DFT results

With PET-OMat-S (machine-learned potential), we obtain for ordered In0.5Ga0.5Sb [P3m1, No. 156] a bulk modulus of 39 GPa.
Calculations on the Ni-Cu-Zn compound NiCuZn2 [Pmmm, No. 47] (-2.4% biaxial strain parallel to (010)) with DFT-PBE yield a longest distance from Cu to its first shell of neighbours of 2.652 Å and a strain normal to the (010) plane of 4.152 %.